{"formula": "monoclinic Sn5 Te7", "sg": "C2/m", "case": "temperature: 800", "xc": "PET-MAD", "spread in axial thermal expansivity (largest minus smallest) from 300 to 800 K, by molecular dynamics with a foundation-model potential [ppm/K]": 8.5}